Computed values

Si-terminated bare CoSi2(111) surface (outermost trilayer Si-Co-Si), surface Co atom (bonded to 7 Si, and to S of the adsorbate; 0.3 Å below the adsorbate-free surface's top heavy atom) beside intact adsorbed MeSH, adsorbed at an areal density of 0.91/nm²
functional: r2SCAN+rVV10
shortest Co–Si bond length: 2.29 angstrom
largest bonded Co–Si distance: 2.53 angstrom
cobalt–sulfur bond distance to the adsorbate: 2.24 angstrom